Computed values

At the r²SCAN level, a sodium-on-hafnium substitution in HfNb2C2 (hafnium niobium carbide) [No. 12] (1 of 7 replaced) shows a lattice parameter a of 5.447 Å, a lattice constant b of 9.837 Å, a lattice parameter c of 3.241 Å, an average nearest-neighbor distance at the 4-coordinate dopant site of 2.372 Å and a lattice volume change on a per-atom basis of 0.355 %. At the r²SCAN+SOC level, the (110) surface of Sc-Zr-Zn compound ScZrZn2 [No. 123] (thickness t = 9.2 Å) shows a density of states within about 0.2 eV of the Fermi energy of 0.832 states/eV per atom. According to optB88-vdW, the Hf-Au-Cu compound Hf2Au3Cu [No. 99] has a density of states within about 0.2 eV of the Fermi energy of 0.491 states/eV per atom. According to r²SCAN+D3(BJ), a two-dimensional structure of AgSeO3 [No. 11] (1 ML) has a formation enthalpy of -0.40 eV per atom. At the HSE06+D3 level, an yttrium-on-antimony substitution in rhombohedral antimony tritelluride [No. 166] (1 of 14 replaced) shows a lattice parameter a of 4.263 Å, a lattice parameter c of 31.05 Å, an average nearest-neighbor distance at the 6-coordinate dopant site of 3.066 Å and a lattice volume change on a per-atom basis of 0.767 %. At the PBEsol level, NiTeO4 [No. 74] (remark: not the ground state) shows a maximum local spin moment of 1.528 Bohr magnetons. At the r²SCAN level, a neutral nickel monovacancy in Ti-Pd-Ni compound TiPd6Ni [No. 123] (32 atoms per supercell, pure elements as reference) (remark: doubtful) shows a formation enthalpy of 0.22 eV. At the PBEsol level, SrMo2S6 (strontium molybdenum sulfide) [No. 12] shows a V/N of 22.7 A^3/atom. According to PBEsol, ZrCr6Ge6 [P6/mmm] has a formation enthalpy of -0.26 eV per atom. According to r²SCAN, the (11-20) surface of CoPt2Ni3 [P3m1] (5.3 Å film) has a net magnetic moment μ of 0.86 Bohr magnetons per atom. According to r²SCAN+SOC, the Ag-Cu-Al compound AgCu2Al [No. 59] has a formation enthalpy of -0.08 eV per atom. According to r²SCAN, the Ta-Nb-Ru-Co compound Ta2Nb2RuCo7 [No. 12] has a density of states within about 0.4 eV of the Fermi energy of 1.367 states/eV per atom.